* Cu$_{3}$Ba$_{2}$O$_{5}$ in Cmmm: DFT-r2SCAN calculated band gap E$_{g}$ 0.00 eV
* Mo$_{3}$TiS$_{2}$Se$_{6}$ in P3m1: rev-vdW-DF2 reflectance at 589 nm 44.93 %, refractive index n (λ = 589 nm) 4.777, absorption index k at 589 nm 1.153, refractive index n (λ = 193 nm) 1.334, absorption index k at 193 nm 1.891
* BiInO$_{4}$ in Cmcm: mBEEF volume per atom 15.6 Å3/atom
* ordered Ga$_{0.375}$Al$_{0.625}$Sb$_{0.875}$As$_{0.125}$ in R3m: DFT-PBEsol ΔH$_{f}$ -0.14 eV atom⁻¹
* Al$_{2}$Mg$_{2}$S$_{3}$Te$_{2}$ in P-3m1: HSE12 calculated lowest direct bandgap 4.030 eV
* ZnNi in Pm-3m, fixed NiNb cell: DFT (LDA) density of states within about 0.2 eV of the Fermi energy 0.669 states/eV per atom, average band velocity magnitude at E$_{F}$ 4.450 10⁵ m/s, maximum local spin moment 0.000 Bohr magnetons
* Cu8SiGe3S12 in P1: DFT-r2SCAN ΔH$_{f}$ -0.41 eV atom⁻¹
* YBa$_{5}$C$_{6}$ in C2/m, at p = 3 GPa: DFT-PBEsol volume per atom 21.0 Å3/atom
* MnFeAu4Pd3 in P-1, P-1 order with 67% unlike pairs: DFT-r2SCAN calculated band gap E$_{g}$ 0.00 eV
* Cd3MnTe4 in R3m: DFT-HSE06 calculated band gap E$_{g}$ 1.51 eV
* TaCo$_{2}$Si$_{2}$ in I4/mmm, (100) plane strained biaxially by +1.2%: DFT-r2SCAN density of states within about 0.2 eV of the Fermi energy 0.425 states/eV per atom, strain energy per atom 4.331 meV per atom, ⟨σ$_{∥}$⟩ (tension positive) 4.661 GPa
* PtSnSe3 in C2/m, +5.4% shear strain between [100] and [010]: r2SCAN+rVV10 effective mass of electrons 0.33 m_e
* CO$_{2}$ in R-3c, at p = 2 GPa: TM calculated lowest direct bandgap 6.841 eV
* PdHgIn4 in R-3m: DFT-PBEsol density of states within about 0.4 eV of the Fermi energy 0.356 states/eV per atom, total energy with respect to the P4/mmm-ordered phase 0.803 meV per atom
* Ta2NbWSe8 in Pmm2, +1.5% biaxial strain in the (010) plane: rev-vdW-DF2 volume per atom 22.3 Å3/atom
* Al$_{4}$CuIr$_{3}$ in P4/mmm: vdW-DF-C09 density of states within about 0.4 eV of the Fermi energy 0.219 states/eV per atom